Calculated properties

luzonite AlGa3As4 in P-43m, substitutional Ag on the Ga site, ordered alloy; DD-RSH-CAM (remark: a charge may not be stable; less sure for a partly filled d or f shell); trap level Et − Ev (+/0) 0.00 eV; trap depth Ec − Et (+/0) 1.89 eV; trap level Et − Ev (0/-) 0.43 eV; trap depth Ec − Et (0/-) 1.46 eV; trap level Et − Ev (-/2-) 0.80 eV; trap depth Ec − Et (-/2-) 1.10 eV
zinc-blende SiGe in F-43m, Sn on Ge's site next to interstitial F, an ordered alloy, charge +1, C1 but nearly Cs symmetry, local vibrational mode: the 5th highest of 5 found about its light atoms, in a phonon gap; r2SCAN (remark: the defect has a further local mode, which wasn't calculated); squared amplitude of the normalized mass-weighted eigenvector on a Si atom 1.68 Å from the defect F 0.21; normalised kinetic energy distribution (KED) weight of the Si atom contributing more to the mode out of 2 nearby 0.19; mode kinetic energy fraction on the defect F 0.16; fractional contribution of a nearby silicon atom to the kinetic energy of the mode (lesser of 2 such contributions) 0.14; squared amplitude of the normalized mass-weighted eigenvector on a Sn atom 2.14 Å from the defect F 0.06